First-principles data

According to HSE06@PBE, thortveitite-type In2Ge2O7 (C2/m, no. 12) (+1% uniaxial strain along [001]) has a calculated lowest direct band-gap energy E_dir of 3.742 eV. When unstrained In2Ge2O7 (C2/m) is measured, the band gap is 4.43 eV.